Calculated properties

* Ni₂₀B₆Sn₃ in Fm3̄m, uniaxial [111] strain of +1.5%: GGA-PBEsol (remark: doubtful) magnetic moment per atom 0.03 μ_B/atom
* AgHf₂ in I4/mmm, (001)-plane biaxial strain: -1.5%: GGA-PBEsol N(E) within ~0.2 eV of EF 0.457 states/eV per atom, mean Fermi velocity ⟨vF⟩ 4.683 10⁵ m/s, strain energy per atom 3.858 meV/atom, average of the two in-plane principal stresses (tension taken as positive) -2.078 GPa
* Cu₃AgO₂ in R3̄m: AM05 conduction-band effective mass 0.84 m_e
* VTiCN in R3m: PW91 calculated bandgap 0.00 eV